First-principles data

monoclinic ordered Ga$_{1.5}$Al$_{0.5}$NAs [Pm, no. 6]; PBEsol; volume per atom 16 Å^3/atom
tetragonal Au$_{2}$CdSiSe$_{4}$ [I$\bar{4}$2m, no. 121]; SevenNet-0 (machine-learned potential); ΔE$_{f}$ -0.3 eV per atom